DFT results

Task: estimate the PET-OMat-S+D3(BJ) (machine-learned potential) result for Sc3In2AlN6 (space group P2/m, monoclinic).
Answer: G_VRH 133.2 GPa, polycrystalline Young's modulus (Hill) 325.1 GPa, highest phonon frequency at q = 0 for the cell used in the calculation 646.0 cm-1, energy of mixing ΔE_mix (reference states: Sc5AlN6 and In5AlN6, both in space group P2/m) 36.10 meV atom⁻¹, Poisson's ratio (Hill) 0.221 and polycrystalline longitudinal elastic wave velocity vl 7.967 km/s

Q: What does PW91 give for Ag2CuSn (space group Pmn21, orthorhombic)?
A: The DOS within ~0.2 eV of EF is 0.258 states/eV per atom.

Q: What does HSE06@PBE give for Ta substituting for Nb in a sheet of NbReS4 (16.7% Ta)?
A: The electron affinity χ is 4.07 eV.

Task: estimate the LDA result for the (010) surface of CdZn2SSe2 (space group Cm) (6.1 Å film) (remark: doubtful: it includes the strain energy of another functional's geometry).
Answer: surface energy σ 0.60 J/m2

Task: estimate the revPBE result for a Vac_Si (q = 0) center (site 2 of 2) in NbSi2C3 (space group P3m1, trigonal) (24-atom cell).
Answer: DOS within ~0.4 eV of EF 0.268 states/eV per atom

Q: What does GGA-PBEsol give for the (001) facet of MnP-type palladium monosilicide (space group Pnma, orthorhombic) (9.1 Å film)?
A: The work function Φ is 4.74 eV.

Q: What does HSE03 give for the (100) facet of yttrium orthoniobate (YNbO4) (space group P21, monoclinic) (5.1 Å film)?
A: The electron affinity χ is 3.76 eV.

Q: What does GGA-PBEsol give for Au6AsPS6 (space group R3, rhombohedral)?
A: The B0 is 35 GPa.

Q: What does HSE06 give for a P_O center (next to 1 Zr) in ordered PbZr0.5Ti0.5O3 (space group P4mm, tetragonal) (8.33% P)?
A: The computed E_LUMO − E_HOMO is 0.000 eV.

Task: estimate the optB88-vdW result for LiBiSeTe (space group Pmn21, orthorhombic) (remark: doubtful: it includes the strain energy of another functional's geometry).
Answer: ΔEf -0.58 eV atom⁻¹

Q: What does GGA-PBEsol give for CsFe2SiAs (space group I4mm, tetragonal)?
A: The cell parameter a is 3.668 angstrom, the unit-cell parameter c is 15.45 angstrom, the density is 5.553 g cm⁻³, the average nearest-neighbour interatomic distance is 2.543 angstrom and the closest atom–atom distance is 2.274 angstrom.

Q: What does PBE+D3 give for the (010) facet of ordered Mg0.5Cd0.25Zn0.25O (space group Amm2, orthorhombic) (12.0 Å film)?
A: The electron affinity χ is 4.41 eV.

Q: What does GGA-PBE give for the (10-10) surface of SiC (space group P63/mmc) (5.0 Å film)?
A: The ionization energy is 5.78 eV.
In the lab, SiC (cubic, F-43m) shows an ionisation energy of 7 eV (photoemission threshold).

Q: What does r²SCAN give for the (001) facet of Li2HOI (space group Pnma, orthorhombic) (6.5 Å film)?
A: The ionization energy is 6.20 eV.

Task: estimate the PET-OMat-S (machine-learned potential) result for the (110) facet of MnFePtCo (space group P4mm, tetragonal) (6.0 Å film).
Answer: surface energy σ 1.96 J/m2

Task: estimate the PBE+D3(BJ) result for a (010) surface slab of Ga2AlNP2 (about 7 Å thick (on the ordered crystal's own axes), with Sb for the outermost P).
Answer: computed min. direct gap 1.500 eV